r²SCAN gives an O atom (bonded to 3 In and 1 Zn at 1.99 to 2.30 Å) in InGaZnO4 (amorphous, low density, 5.53 g/cm³) (non-defective cell, melt-quench realization 8) (remark: such values missed their lab check; a learned potential made the glass) a quadrupole coupling C_Q of ¹⁷O of -1.03 MHz and a field-gradient asymmetry η of 0.55.